DFT results

With r2SCAN+D3(BJ), we obtain for GaInSSe (No. 186) (shear strain of +0.75% between the [1-100] and [0001] directions) a lowest optical phonon at the zone centre (negative if imaginary) of 18.09 cm⁻¹.

With MACE-MPA-0 (machine-learned potential), we obtain for RhZn2Al6 (P-62m) a lowest optical phonon at the zone centre (negative if imaginary) of 77.50 cm⁻¹.

With PET-OMAD-S+D3(BJ) (machine-learned potential), we obtain for GeS2 (No. 14) a lowest optical phonon at the zone centre (negative if imaginary) of 64.55 cm⁻¹.

Calculations on Ca2AgZn2 (Immm) with r2SCAN yield a lowest optical phonon at the zone centre (negative if imaginary) of 75.12 cm⁻¹, an electron-phonon coupling constant λ of 0.354 and an electrons' mean free path at 300 K of 9.246 nm.